Relaxed structures from a DFT study of Ag on Zr's site at the prismatic ⟨a⟩ edge dislocation in Zr (P63/mmc)

They can include metastable forms and reference structures, such as a clean host or a free molecule. Learned potentials proposed many of the starting structures, and made any amorphous part.

The host alone in the dipole's cell (Zr648), relaxed in PBEsol:
648
Lattice="42.8226 0 0 1.4974 33.2304 0 0 0 10.2462" pbc="T T T"
Zr 32.232 1.549 0.002
Zr 25.672 1.623 0.001
Zr 28.947 1.563 0.002
Zr 35.514 1.585 0.002
Zr 22.396 1.718 0.001
Zr 38.797 1.658 0.001
Zr 19.105 1.843 0.001
Zr 42.097 1.768 0.001
Zr 2.595 1.905 0.001
Zr 15.815 1.95 0.001
Zr 5.899 1.98 0.001
Zr 9.207 1.999 0
Zr 12.515 1.992 0
Zr 27.325 4.314 0.002
Zr 30.59 4.271 0.002
Zr 33.857 4.28 0.002
Zr 37.13 4.336 0.002
Zr 24.057 4.397 0.002
Zr 40.414 4.427 0.001
Zr 20.778 4.509 0.001
Zr 0.894 4.551 0.001
Zr 17.471 4.646 0.001
Zr 4.231 4.682 0.001
Zr 7.544 4.727 0
Zr 10.853 4.735 0
Zr 14.162 4.714 0.001
Zr 28.981 7.032 0.002
Zr 32.212 7.011 0.002
Zr 35.449 7.041 0.002
Zr 25.745 7.098 0.002
Zr 38.702 7.116 0.001
Zr 22.488 7.199 0.002
Zr 41.988 7.227 0.001
Zr 19.185 7.325 0.002
Zr 2.51 7.369 0
Zr 5.886 7.537 -0.001
Zr 15.815 7.493 0.002
Zr 9.193 7.571 0
Zr 12.492 7.559 0
Zr 27.466 9.833 0.002
Zr 30.614 9.784 0.002
Zr 33.768 9.786 0.002
Zr 36.916 9.84 0.002
Zr 24.329 9.92 0.002
Zr 40.05 9.937 0.001
Zr 21.213 10.041 0.002
Zr 43.15 10.082 0
Zr 18.153 10.219 0.001
Zr 3.355 10.304 0
Zr 6.324 10.525 0
Zr 15.158 10.459 0
Zr 9.267 10.57 -0.001
Zr 12.204 10.558 0.001
Zr 29.077 12.607 0.002
Zr 32.177 12.576 0.002
Zr 35.277 12.61 0.002
Zr 25.979 12.685 0.002
Zr 38.372 12.694 0.002
Zr 22.896 12.8 0.002
Zr 41.446 12.831 0.001
Zr 1.659 13.036 0
Zr 19.846 12.975 0.001
Zr 4.687 13.236 0
Zr 16.818 13.181 0.001
Zr 7.727 13.33 0
Zr 10.751 13.344 0
Zr 13.777 13.309 0.001
Zr 30.638 15.406 0.002
Zr 33.693 15.406 0.002
Zr 27.571 15.465 0.002
Zr 36.756 15.468 0.002
Zr 24.506 15.57 0.001
Zr 39.818 15.588 0.002
Zr 21.46 15.733 0.001
Zr 42.86 15.772 0.001
Zr 18.414 15.911 0.001
Zr 3.085 15.954 0
Zr 15.351 16.044 0
Zr 6.154 16.076 0
Zr 9.221 16.135 0
Zr 12.281 16.124 0
Zr 32.156 18.249 0.002
Zr 26.093 18.335 0.001
Zr 29.136 18.256 0.001
Zr 35.175 18.259 0.002
Zr 38.214 18.342 0.002
Zr 23.054 18.491 0.001
Zr 41.251 18.512 0.001
Zr 1.485 18.678 0.001
Zr 20 18.651 0.001
Zr 4.566 18.797 0
Zr 16.924 18.771 0
Zr 7.654 18.88 -0.001
Zr 10.747 18.906 0
Zr 13.839 18.861 0
Zr 27.659 21.091 0.001
Zr 30.646 21.107 0.002
Zr 33.649 21.113 0.002
Zr 36.638 21.1 0.002
Zr 24.653 21.219 0.001
Zr 39.639 21.227 0.002
Zr 21.606 21.376 0
Zr 42.685 21.39 0.002
Zr 2.953 21.513 0.001
Zr 18.519 21.497 0
Zr 6.061 21.604 0
Zr 12.302 21.647 0
Zr 15.417 21.59 0
Zr 9.18 21.654 0
Zr 26.25 23.967 0.001
Zr 29.192 23.988 0.002
Zr 32.144 23.989 0.002
Zr 35.098 23.994 0.003
Zr 38.037 23.979 0.003
Zr 23.232 24.094 0
Zr 41.047 24.1 0.002
Zr 1.312 24.213 0.001
Zr 20.146 24.205 0
Zr 4.434 24.31 0.001
Zr 17.029 24.303 0
Zr 7.579 24.374 0
Zr 10.735 24.395 0
Zr 13.889 24.371 0
Zr 25.383 26.791 0
Zr 28.746 26.793 0
Zr 32.094 26.797 0.001
Zr 35.438 26.797 0.002
Zr 38.808 26.79 0.002
Zr 22.065 26.893 0
Zr 42.164 26.888 0.002
Zr 2.624 26.99 0.001
Zr 18.806 26.992 0
Zr 5.873 27.067 0.001
Zr 9.11 27.11 0
Zr 12.341 27.111 0
Zr 15.57 27.069 0
Zr 27.111 29.432 0.001
Zr 30.425 29.422 0.002
Zr 33.754 29.421 0.002
Zr 37.078 29.42 0.001
Zr 23.828 29.511 0.001
Zr 40.378 29.478 0.001
Zr 20.538 29.638 0
Zr 43.692 29.614 0.001
Zr 4.163 29.723 0.001
Zr 17.263 29.739 0
Zr 7.442 29.791 0
Zr 10.718 29.817 0
Zr 13.993 29.8 0
Zr 28.782 32.109 0.001
Zr 32.086 32.084 0.002
Zr 35.396 32.092 0.002
Zr 38.689 32.14 0.002
Zr 25.501 32.178 0.001
Zr 41.984 32.233 0.001
Zr 22.217 32.285 0.001
Zr 2.479 32.368 0.001
Zr 18.929 32.405 0.001
Zr 5.774 32.464 0.001
Zr 9.064 32.509 0
Zr 12.359 32.514 0
Zr 15.649 32.484 0.001
Zr 27.29 0.741 2.563
Zr 30.582 0.717 2.563
Zr 33.877 0.727 2.563
Zr 24.009 0.812 2.562
Zr 37.167 0.782 2.563
Zr 20.722 0.927 2.562
Zr 40.465 0.885 2.563
Zr 0.959 1.019 2.562
Zr 17.437 1.04 2.562
Zr 4.252 1.104 2.562
Zr 7.548 1.144 2.562
Zr 10.857 1.146 2.562
Zr 14.158 1.115 2.562
Zr 28.944 3.426 2.563
Zr 32.22 3.416 2.563
Zr 35.497 3.45 2.563
Zr 25.673 3.481 2.563
Zr 38.778 3.525 2.563
Zr 22.399 3.577 2.563
Zr 42.074 3.641 2.563
Zr 19.111 3.702 2.562
Zr 2.565 3.772 2.562
Zr 5.868 3.815 2.562
Zr 9.192 3.811 2.562
Zr 12.52 3.81 2.562
Zr 15.829 3.793 2.562
Zr 30.589 6.118 2.563
Zr 33.821 6.127 2.563
Zr 24.126 6.227 2.563
Zr 27.359 6.154 2.563
Zr 37.06 6.177 2.563
Zr 20.871 6.325 2.563
Zr 40.313 6.259 2.563
Zr 0.78 6.364 2.562
Zr 4.149 6.444 2.561
Zr 7.514 6.436 2.561
Zr 10.855 6.436 2.562
Zr 14.204 6.439 2.563
Zr 17.565 6.43 2.563
Zr 32.183 8.837 2.564
Zr 25.886 8.916 2.563
Zr 29.028 8.854 2.563
Zr 35.338 8.866 2.563
Zr 38.481 8.937 2.563
Zr 22.765 9.011 2.563
Zr 41.598 9.038 2.562
Zr 19.672 9.122 2.563
Zr 1.852 9.156 2.561
Zr 7.788 9.242 2.561
Zr 10.742 9.245 2.56
Zr 13.693 9.245 2.559
Zr 4.849 9.253 2.56
Zr 16.643 9.253 2.563
Zr 27.494 11.63 2.563
Zr 30.61 11.58 2.563
Zr 33.733 11.583 2.563
Zr 36.85 11.641 2.563
Zr 24.39 11.719 2.563
Zr 39.956 11.738 2.563
Zr 21.299 11.835 2.563
Zr 43.041 11.869 2.562
Zr 3.256 12.031 2.561
Zr 18.245 11.991 2.562
Zr 6.252 12.135 2.561
Zr 9.245 12.12 2.561
Zr 12.247 12.128 2.562
Zr 15.234 12.129 2.562
Zr 32.16 14.324 2.564
Zr 25.982 14.445 2.563
Zr 29.068 14.361 2.563
Zr 35.253 14.362 2.564
Zr 38.341 14.453 2.564
Zr 22.905 14.56 2.562
Zr 41.419 14.58 2.563
Zr 19.847 14.716 2.562
Zr 1.649 14.751 2.562
Zr 4.686 14.91 2.562
Zr 16.806 14.877 2.562
Zr 7.721 14.977 2.562
Zr 10.741 14.984 2.562
Zr 13.764 14.969 2.562
Zr 30.622 17.101 2.563
Zr 33.682 17.101 2.563
Zr 27.554 17.173 2.563
Zr 36.75 17.173 2.563
Zr 24.488 17.297 2.562
Zr 39.817 17.305 2.563
Zr 21.441 17.472 2.562
Zr 42.862 17.494 2.562
Zr 18.396 17.64 2.562
Zr 3.084 17.668 2.562
Zr 6.147 17.778 2.561
Zr 9.209 17.83 2.561
Zr 12.265 17.821 2.561
Zr 15.333 17.754 2.562
Zr 29.122 19.912 2.563
Zr 32.146 19.887 2.563
Zr 35.17 19.91 2.563
Zr 26.08 20.025 2.562
Zr 38.212 20.021 2.564
Zr 23.052 20.227 2.562
Zr 41.238 20.234 2.563
Zr 1.456 20.429 2.562
Zr 20.008 20.409 2.561
Zr 16.929 20.532 2.562
Zr 4.535 20.555 2.562
Zr 7.631 20.632 2.562
Zr 13.833 20.615 2.561
Zr 10.732 20.654 2.562
Zr 27.732 22.744 2.562
Zr 30.681 22.669 2.563
Zr 33.617 22.666 2.563
Zr 36.563 22.726 2.563
Zr 24.744 22.982 2.562
Zr 39.538 22.973 2.564
Zr 21.695 23.168 2.561
Zr 42.577 23.181 2.563
Zr 2.863 23.314 2.562
Zr 18.585 23.295 2.561
Zr 6 23.404 2.562
Zr 9.15 23.45 2.561
Zr 12.303 23.443 2.561
Zr 15.45 23.388 2.561
Zr 27.134 25.717 2.561
Zr 30.45 25.669 2.563
Zr 33.748 25.666 2.564
Zr 37.06 25.709 2.564
Zr 23.76 25.888 2.561
Zr 40.446 25.893 2.564
Zr 20.449 26.015 2.561
Zr 43.78 26.027 2.563
Zr 4.235 26.132 2.562
Zr 17.188 26.12 2.561
Zr 7.483 26.199 2.562
Zr 10.719 26.221 2.562
Zr 13.95 26.193 2.561
Zr 28.781 28.512 2.563
Zr 32.09 28.497 2.563
Zr 35.4 28.511 2.563
Zr 25.473 28.568 2.562
Zr 38.716 28.563 2.563
Zr 22.161 28.705 2.562
Zr 42.052 28.706 2.562
Zr 2.528 28.824 2.562
Zr 18.88 28.819 2.561
Zr 5.808 28.908 2.562
Zr 15.611 28.907 2.561
Zr 9.08 28.957 2.562
Zr 12.346 28.957 2.561
Zr 30.427 31.238 2.563
Zr 33.737 31.236 2.563
Zr 27.125 31.271 2.563
Zr 37.046 31.26 2.563
Zr 40.349 31.347 2.563
Zr 23.836 31.37 2.562
Zr 20.542 31.497 2.562
Zr 43.67 31.486 2.562
Zr 4.144 31.59 2.562
Zr 17.265 31.596 2.562
Zr 7.425 31.657 2.562
Zr 10.708 31.683 2.562
Zr 13.991 31.662 2.562
Zr 32.232 1.549 5.125
Zr 25.672 1.623 5.125
Zr 28.947 1.563 5.125
Zr 35.514 1.585 5.125
Zr 22.396 1.718 5.124
Zr 38.797 1.658 5.125
Zr 19.105 1.843 5.124
Zr 42.097 1.768 5.124
Zr 2.595 1.905 5.124
Zr 15.815 1.95 5.124
Zr 5.899 1.98 5.124
Zr 9.206 1.998 5.123
Zr 12.515 1.992 5.123
Zr 27.325 4.314 5.125
Zr 30.59 4.271 5.125
Zr 33.857 4.28 5.125
Zr 37.13 4.336 5.125
Zr 24.057 4.397 5.125
Zr 40.414 4.427 5.124
Zr 20.778 4.509 5.124
Zr 0.894 4.551 5.124
Zr 17.471 4.646 5.124
Zr 4.231 4.682 5.123
Zr 7.544 4.727 5.123
Zr 10.853 4.735 5.123
Zr 14.162 4.714 5.124
Zr 28.981 7.032 5.125
Zr 32.212 7.011 5.125
Zr 35.449 7.041 5.125
Zr 25.745 7.098 5.125
Zr 38.702 7.116 5.125
Zr 22.488 7.199 5.125
Zr 41.988 7.227 5.124
Zr 19.185 7.325 5.125
Zr 2.51 7.369 5.123
Zr 5.886 7.537 5.122
Zr 15.815 7.493 5.125
Zr 9.193 7.571 5.123
Zr 12.492 7.559 5.123
Zr 27.466 9.833 5.125
Zr 30.614 9.784 5.125
Zr 33.768 9.786 5.125
Zr 36.916 9.84 5.125
Zr 24.329 9.92 5.125
Zr 40.05 9.937 5.124
Zr 21.213 10.041 5.125
Zr 43.15 10.082 5.123
Zr 18.153 10.219 5.124
Zr 3.355 10.304 5.123
Zr 6.324 10.525 5.123
Zr 15.158 10.459 5.123
Zr 9.267 10.57 5.123
Zr 12.204 10.558 5.124
Zr 29.077 12.607 5.125
Zr 32.177 12.576 5.125
Zr 35.277 12.609 5.125
Zr 25.979 12.685 5.125
Zr 38.372 12.694 5.125
Zr 22.896 12.8 5.125
Zr 41.446 12.831 5.124
Zr 1.659 13.036 5.123
Zr 19.847 12.975 5.125
Zr 4.687 13.236 5.123
Zr 16.818 13.181 5.124
Zr 7.727 13.33 5.123
Zr 10.75 13.344 5.123
Zr 13.776 13.309 5.124
Zr 30.638 15.405 5.125
Zr 33.693 15.406 5.125
Zr 27.571 15.464 5.125
Zr 36.757 15.468 5.125
Zr 24.506 15.57 5.124
Zr 39.818 15.588 5.125
Zr 21.46 15.733 5.124
Zr 42.86 15.772 5.124
Zr 18.414 15.911 5.124
Zr 3.085 15.954 5.123
Zr 15.351 16.044 5.123
Zr 6.154 16.076 5.123
Zr 9.221 16.135 5.123
Zr 12.281 16.124 5.123
Zr 32.156 18.249 5.125
Zr 26.093 18.335 5.124
Zr 29.136 18.256 5.125
Zr 35.175 18.259 5.125
Zr 38.214 18.342 5.125
Zr 23.054 18.491 5.124
Zr 41.251 18.512 5.124
Zr 1.485 18.678 5.124
Zr 20 18.651 5.124
Zr 4.566 18.797 5.123
Zr 16.924 18.771 5.123
Zr 7.654 18.88 5.123
Zr 10.748 18.907 5.123
Zr 13.839 18.861 5.123
Zr 27.658 21.091 5.124
Zr 30.646 21.107 5.125
Zr 33.649 21.112 5.125
Zr 36.638 21.1 5.125
Zr 24.653 21.219 5.124
Zr 39.639 21.227 5.125
Zr 21.606 21.376 5.123
Zr 42.685 21.39 5.125
Zr 2.953 21.513 5.124
Zr 18.519 21.497 5.123
Zr 6.061 21.604 5.123
Zr 12.302 21.647 5.123
Zr 15.417 21.59 5.123
Zr 9.18 21.654 5.123
Zr 26.25 23.967 5.124
Zr 29.192 23.988 5.125
Zr 32.144 23.988 5.125
Zr 35.098 23.993 5.126
Zr 38.036 23.979 5.126
Zr 23.232 24.094 5.123
Zr 41.047 24.1 5.125
Zr 1.312 24.213 5.125
Zr 20.146 24.205 5.123
Zr 4.434 24.31 5.124
Zr 17.029 24.303 5.123
Zr 7.579 24.374 5.123
Zr 10.735 24.395 5.123
Zr 13.889 24.371 5.123
Zr 25.383 26.791 5.123
Zr 28.746 26.793 5.123
Zr 32.093 26.797 5.125
Zr 35.438 26.797 5.125
Zr 38.808 26.79 5.125
Zr 22.065 26.893 5.123
Zr 42.164 26.888 5.125
Zr 2.624 26.99 5.124
Zr 18.806 26.992 5.123
Zr 5.873 27.067 5.124
Zr 9.11 27.11 5.123
Zr 12.341 27.111 5.123
Zr 15.57 27.069 5.123
Zr 27.111 29.432 5.124
Zr 30.425 29.422 5.125
Zr 33.754 29.421 5.125
Zr 37.078 29.42 5.124
Zr 23.828 29.511 5.124
Zr 40.377 29.478 5.124
Zr 20.538 29.638 5.123
Zr 43.693 29.614 5.124
Zr 4.163 29.723 5.124
Zr 17.263 29.738 5.123
Zr 7.442 29.791 5.123
Zr 10.718 29.817 5.123
Zr 13.993 29.8 5.123
Zr 28.782 32.109 5.125
Zr 32.086 32.084 5.125
Zr 35.396 32.092 5.125
Zr 38.689 32.14 5.125
Zr 25.501 32.178 5.124
Zr 41.984 32.233 5.124
Zr 22.217 32.285 5.124
Zr 2.479 32.368 5.124
Zr 18.929 32.405 5.124
Zr 5.774 32.464 5.124
Zr 9.064 32.509 5.123
Zr 12.359 32.514 5.123
Zr 15.649 32.484 5.124
Zr 27.29 0.741 7.686
Zr 30.582 0.717 7.686
Zr 33.877 0.727 7.686
Zr 24.009 0.812 7.685
Zr 37.167 0.782 7.686
Zr 20.722 0.927 7.685
Zr 40.465 0.885 7.686
Zr 0.959 1.019 7.685
Zr 17.437 1.04 7.685
Zr 4.252 1.104 7.685
Zr 7.547 1.144 7.685
Zr 10.857 1.146 7.685
Zr 14.158 1.115 7.685
Zr 28.944 3.426 7.686
Zr 32.221 3.416 7.686
Zr 35.497 3.45 7.686
Zr 25.673 3.481 7.686
Zr 38.778 3.526 7.686
Zr 22.399 3.577 7.686
Zr 42.074 3.64 7.686
Zr 19.111 3.702 7.685
Zr 2.565 3.772 7.686
Zr 5.868 3.815 7.685
Zr 9.192 3.811 7.685
Zr 12.52 3.81 7.685
Zr 15.829 3.793 7.685
Zr 30.589 6.118 7.686
Zr 33.821 6.127 7.686
Zr 24.126 6.227 7.686
Zr 27.359 6.154 7.686
Zr 37.06 6.177 7.686
Zr 20.871 6.325 7.686
Zr 40.313 6.259 7.686
Zr 0.78 6.364 7.685
Zr 4.149 6.444 7.684
Zr 7.513 6.436 7.684
Zr 10.855 6.436 7.685
Zr 14.203 6.439 7.686
Zr 17.565 6.43 7.686
Zr 32.183 8.837 7.687
Zr 25.886 8.916 7.686
Zr 29.028 8.854 7.687
Zr 35.338 8.866 7.687
Zr 38.481 8.937 7.686
Zr 22.765 9.011 7.686
Zr 41.598 9.038 7.685
Zr 19.672 9.122 7.686
Zr 1.852 9.156 7.684
Zr 7.788 9.242 7.684
Zr 10.742 9.245 7.683
Zr 13.693 9.245 7.682
Zr 4.849 9.253 7.683
Zr 16.643 9.253 7.686
Zr 27.494 11.63 7.686
Zr 30.61 11.58 7.687
Zr 33.733 11.583 7.686
Zr 36.85 11.641 7.686
Zr 24.39 11.719 7.686
Zr 39.956 11.738 7.686
Zr 21.299 11.835 7.686
Zr 43.041 11.869 7.685
Zr 3.256 12.031 7.684
Zr 18.245 11.991 7.685
Zr 6.252 12.135 7.684
Zr 9.245 12.12 7.684
Zr 12.247 12.129 7.685
Zr 15.234 12.129 7.685
Zr 32.16 14.324 7.687
Zr 25.982 14.445 7.686
Zr 29.068 14.36 7.686
Zr 35.253 14.362 7.687
Zr 38.341 14.453 7.687
Zr 22.905 14.56 7.686
Zr 41.419 14.58 7.686
Zr 19.847 14.716 7.685
Zr 1.649 14.751 7.685
Zr 4.686 14.91 7.685
Zr 16.806 14.877 7.685
Zr 7.721 14.977 7.685
Zr 10.741 14.984 7.685
Zr 13.764 14.969 7.685
Zr 30.622 17.101 7.686
Zr 33.682 17.101 7.687
Zr 27.554 17.173 7.686
Zr 36.75 17.173 7.686
Zr 24.488 17.297 7.686
Zr 39.817 17.305 7.686
Zr 21.441 17.472 7.685
Zr 42.862 17.494 7.685
Zr 18.396 17.64 7.685
Zr 3.084 17.668 7.685
Zr 6.147 17.778 7.684
Zr 9.209 17.829 7.684
Zr 12.265 17.821 7.684
Zr 15.333 17.754 7.685
Zr 29.122 19.912 7.686
Zr 32.146 19.888 7.686
Zr 35.17 19.91 7.687
Zr 26.08 20.025 7.685
Zr 38.212 20.021 7.687
Zr 23.052 20.227 7.685
Zr 41.238 20.235 7.686
Zr 1.456 20.429 7.686
Zr 20.008 20.409 7.684
Zr 16.929 20.532 7.685
Zr 4.535 20.555 7.685
Zr 7.631 20.632 7.685
Zr 13.832 20.615 7.684
Zr 10.732 20.654 7.685
Zr 27.732 22.744 7.686
Zr 30.681 22.669 7.686
Zr 33.617 22.665 7.686
Zr 36.563 22.726 7.686
Zr 24.745 22.982 7.685
Zr 39.538 22.973 7.687
Zr 21.696 23.168 7.684
Zr 42.577 23.181 7.686
Zr 2.863 23.314 7.685
Zr 18.585 23.295 7.684
Zr 6 23.404 7.685
Zr 9.15 23.45 7.684
Zr 12.303 23.443 7.684
Zr 15.45 23.388 7.684
Zr 27.134 25.717 7.684
Zr 30.45 25.669 7.686
Zr 33.748 25.666 7.687
Zr 37.06 25.709 7.687
Zr 23.76 25.888 7.684
Zr 40.446 25.893 7.687
Zr 20.449 26.015 7.684
Zr 43.78 26.027 7.686
Zr 4.235 26.132 7.685
Zr 17.188 26.12 7.684
Zr 7.483 26.199 7.685
Zr 10.719 26.221 7.685
Zr 13.95 26.193 7.684
Zr 28.781 28.512 7.686
Zr 32.09 28.497 7.686
Zr 35.4 28.511 7.686
Zr 25.473 28.568 7.685
Zr 38.716 28.563 7.686
Zr 22.161 28.705 7.685
Zr 42.052 28.706 7.686
Zr 2.528 28.824 7.685
Zr 18.88 28.819 7.684
Zr 5.808 28.908 7.685
Zr 15.611 28.907 7.684
Zr 9.08 28.957 7.685
Zr 12.346 28.957 7.684
Zr 30.427 31.238 7.686
Zr 33.737 31.236 7.686
Zr 27.125 31.271 7.686
Zr 37.046 31.26 7.686
Zr 40.349 31.347 7.686
Zr 23.836 31.37 7.685
Zr 20.542 31.497 7.685
Zr 43.67 31.486 7.686
Zr 4.144 31.59 7.685
Zr 17.265 31.596 7.685
Zr 7.425 31.657 7.685
Zr 10.708 31.683 7.685
Zr 13.991 31.662 7.685
